First-principles data

[SevenNet-l3i5 (machine-learned potential)] clausthalite (lead(II) selenide), Se-site Br, 1 in 16: substitution energy E_sub = -0.33 eV
[r2SCAN meta-GGA] monoclinic Sn₃GeSi₁₀ (Cm), neutral Ge-on-Si antisite defect (site 2 of 10), 42-atom cell: N(E) within ~0.4 eV of EF = 0.084 states/eV per atom